When Cd-substituted wurtzite ZnO (8.33% cation-site substitution) ((0001) film at +3% biaxial strain, one quasi-random Zn44Cd4O48 cell) is calculated with DFT (LDA) (remark: the same calculation in HSE06 missed its lab check), the calculated E_gap (counting any defect levels) is 0.68 eV.
When an antiparallel bilayer in AbC AcB stacking made of CdI2-type ZnBr2 lying on SnS2 (sites lettered from the bottom, anions in capitals, strained to a common lattice) is calculated with DFT (LDA) (remark: not checked against measurements), the calculated E_gap is 1.50 eV.
When aluminum and molybdenum co-doped tetragonal-phase Hf0.5Zr0.5O2 (P42/nmc), at 12.5% and 6.25% of cation sites, respectively (stress-free, one quasi-random Hf13Zr13Al4Mo2O64 cell) is calculated with DFT-r2SCAN (remark: not checked against measurements; the tetragonal cell is distorted, and is tetragonal only on average), the calculated E_gap (counting any defect levels) is 2.52 eV.
We ran HSE06 on r2SCAN+rVV10 geometries on aluminum- and gadolinium-doped Pca2_1 HfO2 with the two dopants on 6.25% and 6.25% of the cation sites respectively and 3.12% of the O sites vacant for charge compensation (stress-free, one quasi-random Hf28Al2Gd2O62 cell, uniform polarization reversal with the polar and spacer layers swapping roles) (remark: the polar phase is strongly distorted; 4f levels left out) and found that its calculated E_gap (at the transition state) is 5.53 eV.
When cubic zinc-blende GaN with 37.5% of the cations substituted by Zn and 12.5% by W (stress-free, one quasi-random Ga24Zn18W6N48 cell) is calculated with DFT-PBEsol (remark: the same calculation in HSE06 missed its lab check), the calculated E_gap (counting any defect levels) is 0.62 eV.
We ran DD-PBE0 on r2SCAN+rVV10 geometries on a BaTiO3/BaSnO3 superlattice (perovskite structure, (110) orientation) (2 and 2 cation planes in turn, stress-free, space group Pma2) (remark: not checked against measurements) and found that its calculated E_gap is 4.08 eV.
When wz-AlN:B,Gd with 4.17% B and 4.17% Gd as percentages of all cation sites (stress-free, one quasi-random Al44B2Gd2N48 cell, lowest unconstrained path found for polarization reversal in 48 formula units) is calculated with HSE06 on r2SCAN+rVV10 geometries (remark: 4f levels left out), the calculated E_gap (at the transition state) is 4.76 eV.
When wz-AlN:Ca,Hf with 8.33% Ca and 8.33% Hf as percentages of all cation sites ((0001) film at -1% biaxial strain, one quasi-random Al40Ca4Hf4N48 cell, uniform polarization reversal through the layered hexagonal structure) is calculated with HSE06 on r2SCAN+rVV10 geometries, the calculated E_gap (at the transition state) is 2.98 eV.
When a (111) superlattice of perovskite BaTiO3 and BaZrO3 (1 and 1 cation planes in turn, stress-free, space group Fm-3m) is calculated with DD-PBE0 on r2SCAN+rVV10 geometries (remark: not checked against measurements), the calculated E_gap is 3.98 eV.
We ran DFT-PBEsol on Hf0.25Zr0.75O2 (polar orthorhombic Pca2₁) doped with Ga on 12.5% of the cation sublattice and charge-balanced by vacancies on 3.12% of O sites (stress-free, one quasi-random Zr21Hf7Ga4O62 cell) (remark: not checked against measurements; the polar phase is strongly distorted) and found that its calculated E_gap (counting any defect levels) is 3.77 eV.
When GaS 4-layer slab, AbbA/BccB/CbbC/AccA stacking (sites lettered from the bottom, anions in capitals) is calculated with DFT (LDA) (remark: not checked against measurements), the calculated E_gap is 1.61 eV.
When perovskite BaTiO3 with 4 Ba replaced by Bi and 4 Ti by Sc in a supercell of 8 formula units (one quasi-random cell, stress-free, space group Cc) is calculated with HSE06 on r2SCAN+rVV10 geometries (remark: not checked against measurements), the calculated E_gap is 4.54 eV.
We ran DFT-PBEsol on polar orthorhombic (Pca21) Hf0.5Zr0.5O2 with Sr on 6.25% of the cation sites and compensating vacancies on 3.12% of the O sites (clamped to the polar phase's (111) plane at -2% biaxial strain, in its own lowest orientation, one quasi-random Hf15Zr15Sr2O62 cell) (remark: not checked against measurements) and found that its calculated E_gap (counting any defect levels) is 3.74 eV.
We ran DFT (LDA) on cubic zinc-blende ZnO with 4.17% of the cations substituted by Na and 4.17% by B (stress-free, one quasi-random Zn44Na2B2O48 cell) (remark: the same calculation in HSE06 missed its lab check) and found that its calculated E_gap (counting any defect levels) is 0.60 eV.
We ran HSE06 on r2SCAN+rVV10 geometries on 16-formula-unit rock-salt MgO supercell with 4 Y_Mg and 2 V_Mg (lowest arrangement found, stress-free, space group C2) (remark: not checked against measurements) and found that its calculated E_gap is 5.60 eV.
We ran DFT-HSE06 on wurtzite GaN with Cr on 16.7% of the cation sites (stress-free, one quasi-random Ga40Cr8N48 cell) (remark: this method missed its lab check) and found that its calculated E_gap (counting any defect levels) is 1.73 eV.
We ran HSE06 on r2SCAN+rVV10 geometries on a SrZrO3/BaZrO3 superlattice (perovskite structure, (111) orientation) (3 and 1 cation planes in turn, stress-free, space group P21) (remark: not checked against measurements) and found that its calculated E_gap is 5.23 eV.
We ran HSE06 on r2SCAN+rVV10 geometries on monoclinic (P21/c) ZrO2 with Y on 3.12% of the cation sites and Cl on 1.56% of the anion sites (stress-free, one quasi-random Zr31YO63Cl cell) (remark: not checked against measurements) and found that its calculated E_gap (counting any defect levels) is 5.26 eV.
We ran HSE06 on r2SCAN+rVV10 geometries on antipolar orthorhombic (Pbca) Hf0.5Zr0.5O2 with Tb on 6.25% of the cation sites and compensating vacancies on 1.56% of the O sites (stress-free, one quasi-random Hf15Zr15Tb2O63 cell) (remark: not checked against measurements; 4f levels left out) and found that its calculated E_gap (counting any defect levels) is 5.02 eV.
We ran HSE06 on r2SCAN+rVV10 geometries on Hf0.5Zr0.5O2 (polar orthorhombic Pca2₁) doped with Mg on 6.25% of the cation sublattice and charge-balanced by vacancies on 3.12% of O sites ((001) film at -2% biaxial strain, one quasi-random Hf15Zr15Mg2O62 cell, uniform polarization reversal through the tetragonal structure) and found that its calculated E_gap (at the transition state) is 5.58 eV.
We ran HSE06 on r2SCAN+rVV10 geometries on (Ca, Zr) co-doped layered hexagonal GaN with 8.33% Ca and 8.33% Zr on the cation sites, layers held flat (clamped to the wurtzite phase's (0001) plane at -2% biaxial strain, one quasi-random Ga40Ca4Zr4N48 cell) (remark: this method missed its lab check) and found that its calculated E_gap (counting any defect levels) is 2.73 eV.
We ran DFT (LDA) on HfO2 (polar orthorhombic Pca2₁) doped with Sr on 6.25% of the cation sublattice and charge-balanced by vacancies on 3.12% of O sites (clamped to the polar phase's (111) plane at -2% biaxial strain, in its own lowest orientation, one quasi-random Hf30Sr2O62 cell) (remark: not checked against measurements) and found that its calculated E_gap (counting any defect levels) is 3.78 eV.
We ran r2SCAN+rVV10 on cubic zinc-blende GaN with 8.33% of the cations substituted by Be and 8.33% by Ti (stress-free, one quasi-random Ga40Be4Ti4N48 cell) (remark: the same calculation in HSE06 missed its lab check) and found that its calculated E_gap (counting any defect levels) is 2.49 eV.
When polar orthorhombic (Pca21) ZrO2 with Sn on 6.25% of the cation sites ((111) film at -2% biaxial strain, one quasi-random Zr30Sn2O64 cell) is calculated with HSE06 on r2SCAN+rVV10 geometries (remark: not checked against measurements), the calculated E_gap (counting any defect levels) is 5.39 eV.